Simulation summary

Q: What does r2SCAN+rVV10 give for a film of Mo$_{2}$B(101) (I4/mcm) on Nb$_{2}$O$_{5}$(100) (C2/c) (remark: this method failed a lab check: work of separation)?
A: The work per unit area to separate the interface into two free surfaces is 2.29 J m-2.

Task: estimate the r2SCAN with HSE06 band edges result for largely disordered Zr3Ni on amorphous ZrO2 with 4.5 O/nm² between them (remark: a learned potential made the glass; doubtful).
Answer: p-type barrier height 4.362 eV

Q: What does DFT (r2SCAN) give for Sc3Hf on amorphous HfSiO4 (remark: a learned potential made the glass; this method failed a lab check: effective work function on HfO₂)?
A: The effective workfunction Φ$_{eff}$ is 3.710 eV.

Task: estimate the HSE06 with r2SCAN's spin-orbit shift result for monolayer Mo$_{0.25}$W$_{0.75}$S$_{2}$ stacked on monolayer SiH.
Answer: calculated energy gap of the bottom layer 2.907 eV and calculated energy gap of the top layer 2.048 eV

Task: estimate the r2SCAN+rVV10 with HSE06 band edges result for the Gd$_{3}$NbO$_{7}$(100) (Cmcm)/Ta$_{3}$N$_{5}$(001) (Cmcm) interface (remark: 4f levels left out).
Answer: barrier height for holes going from the film to the substrate -1.66 eV and barrier height for electrons going from the substrate to the film 0.36 eV

Task: estimate the r2SCAN with HSE06 band edges result for the a-Al$_{2}$O$_{3}$/crystalline Pd$_{3}$Mo interface, interfacial oxygen 2 nm⁻² (remark: a learned potential made the glass; doubtful).
Answer: p-type barrier height 3.587 eV

Task: estimate the DFT (r2SCAN) result for V$_{3}$Pt deposited on AlAs(001).
Answer: interfacial energy 1.13 J m-2

Q: What does DFT (r2SCAN) give for a-Sc$_{0.6}$Nd$_{0.4}$O$_{1.5}$/4H-SiC (remark: a learned potential made the glass)?
A: The density of the dielectric is 4.938 g/cm^3 and the relative permittivity of the insulating film at optical frequencies is 4.030.

Task: estimate the r2SCAN with HSE06 band edges result for the a-ZrO$_{2}$/ReW interface (remark: a learned potential made the glass; doubtful).
Answer: p-type barrier height 3.753 eV

Q: What does HSE06 with r2SCAN's spin-orbit shift give for monolayer MoS$_{2}$ stacked on monolayer PdSe$_{2}$?
A: The calculated energy gap of the bottom layer is 2.252 eV and the calculated energy gap of the top layer is 2.074 eV.

Task: estimate the r2SCAN with HSE06 band edges result for Pt$_{3}$Si deposited on diamond(110) (remark: this method failed its lab check).
Answer: n-type barrier height 4.30 eV and p-type barrier height 0.99 eV

Task: estimate the r2SCAN+rVV10 result for Cr(110) on Mg-ended KMgF3(001) (cubic perovskite structure).
Answer: interfacial separation 2.40 Å